Calculated properties

- orthorhombic Mo₂Ti₅C₃N₄ (Imm2, no. 44), (100) biaxial strain, ε = +1.5%: PBEsol E_strained − E_unstrained 8.287 meV/atom, average in-plane stress (tensile positive) 8.958 GPa
- HfTaTiVSi8 (Cm), +2% uniaxial strain along [010]: MACE-MPA-0 (machine-learned potential) E_strained − E_unstrained 3.809 meV/atom, uniaxial tensile stress (negative in compression) 4.085 GPa
- 2H-Ag, (112̄0) biaxial strain, ε = +0.75%: SevenNet-0 (machine-learned potential) E_strained − E_unstrained 0.564 meV/atom, average in-plane stress (tensile positive) 0.669 GPa
- rhombohedral potassium lanthanum telluride KLaTe₂ (R3̄m, no. 166), +3% [11̄00] uniaxial strain: revPBE E_strained − E_unstrained 4.133 meV/atom, uniaxial tensile stress (negative in compression) 1.102 GPa
- CuPt-ordered GaP₀.₅As₀.₅ (R3m, no. 160), +0.8% [0001] uniaxial strain: PET-OMat-S (machine-learned potential) E_strained − E_unstrained 0.615 meV/atom, uniaxial tensile stress (negative in compression) 1.074 GPa
- trigonal ordered Ge₀.₈₇₅Sn₀.₁₂₅ (P3m1, no. 156), (0001) biaxial strain, ε = +3%: LDA E_strained − E_unstrained 18.71 meV/atom, average in-plane stress (tensile positive) 4.109 GPa
- beta-Pb₃P₂O₈, ε_biax = +3% in the (112̄0) plane, all other strains zero: rev-vdW-DF2 E_strained − E_unstrained 7.171 meV/atom, average in-plane stress (tensile positive) 2.420 GPa
- rhombohedral Al₃GaZnMgO₈ (R3m, no. 160), (0001) biaxial strain, ε = -1.6%: PBEsol E_strained − E_unstrained 6.791 meV/atom, average in-plane stress (tensile positive) -6.802 GPa
- tetragonal Al₄PSbAs₂ (I4̄, no. 82), (110) biaxial strain, ε = +2.4%: MACE-MPA-0 (machine-learned potential) E_strained − E_unstrained 11.83 meV/atom, average in-plane stress (tensile positive) 3.195 GPa
- alpha-AlLiO₂, (0001) biaxial strain, ε = +1%: PET-OMat-S (machine-learned potential) E_strained − E_unstrained 2.432 meV/atom, average in-plane stress (tensile positive) 4.617 GPa
- orthorhombic Fe-Pt-Ni compound Fe₂Pt₃Ni₃ (Pmm2, no. 25), (001) biaxial strain, ε = +1.6%: PET-OMat-S (machine-learned potential) E_strained − E_unstrained 6.697 meV/atom, average in-plane stress (tensile positive) 5.127 GPa
- Ga2AlAsSb2 (P3m1), +1% biaxial strain in the (0001) plane: LDA E_strained − E_unstrained 2.120 meV/atom, average in-plane stress (tensile positive) 1.276 GPa
- Ba2BiTaO6 (R-3), -1% biaxial strain in the (0001) plane: PBEsol E_strained − E_unstrained 2.267 meV/atom, average in-plane stress (tensile positive) -2.317 GPa
- Hf5S6Se2Te2 (Cm), -1% uniaxial strain along [100]: PBE+D3(BJ) E_strained − E_unstrained 0.162 meV/atom, uniaxial tensile stress (negative in compression) -0.221 GPa
- tetragonal strontium titanium tin oxide Sr₂TiSnO₆ (I4/m, no. 87), +3% [110] uniaxial strain, lateral dimensions fixed: rigid-ion Morse (force field) (remark: doubtful) E_strained − E_unstrained 8.496 meV/atom, uniaxial tensile stress (negative in compression) 6.737 GPa
- TiSnS3Te (P3m1), +1% biaxial strain in the (0001) plane: PBE+D3(BJ) E_strained − E_unstrained 1.595 meV/atom, average in-plane stress (tensile positive) 1.300 GPa
- 21R-SiC (R3m, no. 160), (0001) biaxial strain, ε = -0.8%: PET-OMat-S (machine-learned potential) E_strained − E_unstrained 2.488 meV/atom, average in-plane stress (tensile positive) -4.802 GPa
- tetragonal ScSi₂NbO₈ (I4̄m2, no. 119), (110) biaxial strain, ε = -1.2%: MACE-MPA-0 (machine-learned potential) E_strained − E_unstrained 3.127 meV/atom, average in-plane stress (tensile positive) -3.873 GPa
- rhombohedral SnZn₂GeO₆ (R3, no. 146), +1.5% [0001] uniaxial strain: PBEsol E_strained − E_unstrained 1.553 meV/atom, uniaxial tensile stress (negative in compression) 3.279 GPa
- orthorhombic Ga₃PAs₂ (Imm2, no. 44), -0.75% [001] uniaxial strain: GFN1-xTB (tight binding) E_strained − E_unstrained 0.247 meV/atom, uniaxial tensile stress (negative in compression) -0.449 GPa
- trigonal Al₂In₄As₃Sb₃ (P3m1, no. 156), -0.8% [112̄0] uniaxial strain: PBEsol E_strained − E_unstrained 0.270 meV/atom, uniaxial tensile stress (negative in compression) -0.455 GPa
- orthorhombic ZrSi₂O₆ (C222, no. 21), -1% [100] uniaxial strain: rigid-ion Morse (force field) E_strained − E_unstrained 0.519 meV/atom, uniaxial tensile stress (negative in compression) -0.928 GPa
- rhombohedral ruthenium cobalt nickel silicide RuCo₂NiSi₈ (R3m, no. 160), (101̄0) biaxial strain, ε = +2%: PET-OMat-S (machine-learned potential) E_strained − E_unstrained 6.154 meV/atom, average in-plane stress (tensile positive) 3.640 GPa
- trigonal ordered In₀.₇₅Ga₀.₂₅N (P3m1, no. 156), (101̄0) biaxial strain, ε = +1.2%: PBEsol E_strained − E_unstrained 3.070 meV/atom, average in-plane stress (tensile positive) 2.949 GPa
- Mg4Zn3O7 (R-3m), +2.4% biaxial strain in the (0001) plane: MACE-MPA-0 (machine-learned potential) E_strained − E_unstrained 11.68 meV/atom, average in-plane stress (tensile positive) 7.583 GPa
- CuPt-ordered In₀.₅Ga₀.₅Sb, +2% [112̄0] uniaxial strain: PET-OMat-S (machine-learned potential) E_strained − E_unstrained 2.160 meV/atom, uniaxial tensile stress (negative in compression) 1.035 GPa
- tetragonal lead hafnium zirconium oxide Pb₂HfZrO₆ (P4mm, no. 99), (100) biaxial strain, ε = -1%: PET-OMat-S (machine-learned potential) E_strained − E_unstrained 2.290 meV/atom, average in-plane stress (tensile positive) -2.580 GPa
- clausthalite (PbSe), (110) biaxial strain, ε = +1.6%: LDA E_strained − E_unstrained 4.308 meV/atom, average in-plane stress (tensile positive) 1.626 GPa
- Ga3AlPSb3 (Cm), +1.2% shear strain between [100] and [010]: PBE E_strained − E_unstrained 0.322 meV/atom, shear stress 0.310 GPa
- zirconium tin sulfide ZrSnS₄, two-dimensional structure, +2.4% in-plane uniaxial strain perpendicular to the shortest lattice vector, other dimensions fixed: PBEsol E_strained − E_unstrained 3.435 meV/atom, in-plane uniaxial stress (+ tensile, − compressive) 1.334 N/m
- tetragonal HfGeSi₄N₈ (I4̄, no. 82), +1.5% [001] uniaxial strain: GFN1-xTB (tight binding) E_strained − E_unstrained 0.859 meV/atom, uniaxial tensile stress (negative in compression) 1.659 GPa
- tetragonal LaOCl (P4/nmm, no. 129), (001) biaxial strain, ε = +3%: AM05 E_strained − E_unstrained 12.91 meV/atom, average in-plane stress (tensile positive) 3.426 GPa